1. double half-Heusler Ti₂FeNiSb₂: DFT-r2SCAN band gap pressure coefficient 3.9 meV/GPa, calculated hydrostatic deformation potential of the gap (dE_g/dlnV) -0.58 eV, calculated hydrostatic deformation potential of the lowest direct gap (dE/d ln V) -1.17 eV, hydrostatic bulk modulus 148 GPa
2. Ba₆Lu₂W₃O₁₈ [R-3m, no. 166]: DFT-r2SCAN band gap pressure coefficient -8.9 meV/GPa, calculated hydrostatic deformation potential of the gap (dE_g/dlnV) 1.09 eV, calculated hydrostatic deformation potential of the lowest direct gap (dE/d ln V) 1.15 eV, hydrostatic bulk modulus 122 GPa
3. KGeTaS₅ [P-1, no. 2]: DFT-r2SCAN band gap pressure coefficient -108 meV/GPa, calculated hydrostatic deformation potential of the gap (dE_g/dlnV) 1.67 eV, calculated hydrostatic deformation potential of the lowest direct gap (dE/d ln V) 1.73 eV, hydrostatic bulk modulus 15.4 GPa
4. Bi2CuFeO6 [R3]: r2SCAN+U band gap pressure coefficient 10.6 meV/GPa, calculated hydrostatic deformation potential of the gap (dE_g/dlnV) -1.25 eV, calculated hydrostatic deformation potential of the lowest direct gap (dE/d ln V) -1.47 eV, normalized volume derivative of the magnetic moment, (V/M)(dM/dV) 0.18, hydrostatic bulk modulus 117 GPa
5. CsNdO₂ [P6₃/mmc, no. 194]: DFT-r2SCAN (remark: 4f levels left out) band gap pressure coefficient 10.5 meV/GPa, calculated hydrostatic deformation potential of the gap (dE_g/dlnV) -0.79 eV, calculated hydrostatic deformation potential of the lowest direct gap (dE/d ln V) -0.65 eV, hydrostatic bulk modulus 75.2 GPa
6. MgZn₇O₈ [Cm, no. 8]: DFT-r2SCAN band gap pressure coefficient 12.7 meV/GPa, calculated hydrostatic deformation potential of the gap (dE_g/dlnV) -1.86 eV, hydrostatic bulk modulus 147 GPa
7. C₄H₅ON₂I [P-1, no. 2]: r2SCAN+rVV10 band gap pressure coefficient -58.1 meV/GPa, calculated hydrostatic deformation potential of the gap (dE_g/dlnV) 0.66 eV, calculated hydrostatic deformation potential of the lowest direct gap (dE/d ln V) 0.44 eV, hydrostatic bulk modulus 11.3 GPa
8. Ag2TiI6O18 [R-3]: DFT-r2SCAN band gap pressure coefficient -40.6 meV/GPa, calculated hydrostatic deformation potential of the gap (dE_g/dlnV) 1.41 eV, calculated hydrostatic deformation potential of the lowest direct gap (dE/d ln V) 1.46 eV, hydrostatic bulk modulus 34.6 GPa
9. Ba₃CaGe₂O₆ [P-3m1, no. 164]: DFT-r2SCAN band gap pressure coefficient 3.9 meV/GPa, calculated hydrostatic deformation potential of the gap (dE_g/dlnV) -0.29 eV, calculated hydrostatic deformation potential of the lowest direct gap (dE/d ln V) -0.23 eV, hydrostatic bulk modulus 74.0 GPa
10. BaY₂Ge₃O₁₀ [P2₁/m, no. 11]: DFT-r2SCAN band gap pressure coefficient 40.6 meV/GPa, calculated hydrostatic deformation potential of the gap (dE_g/dlnV) -3.78 eV, calculated hydrostatic deformation potential of the lowest direct gap (dE/d ln V) -3.27 eV, hydrostatic bulk modulus 93.2 GPa
11. NaMoF₆ [C2/m, no. 12]: r2SCAN+U band gap pressure coefficient -16.4 meV/GPa, calculated hydrostatic deformation potential of the gap (dE_g/dlnV) 0.12 eV, calculated hydrostatic deformation potential of the lowest direct gap (dE/d ln V) -0.82 eV, normalized volume derivative of the magnetic moment, (V/M)(dM/dV) 0.01, hydrostatic bulk modulus 7.2 GPa
12. Rb₄CaCd₃F₁₂ [Im-3m, no. 229]: DFT-r2SCAN band gap pressure coefficient 19.3 meV/GPa, calculated hydrostatic deformation potential of the gap (dE_g/dlnV) -1.21 eV, hydrostatic bulk modulus 62.8 GPa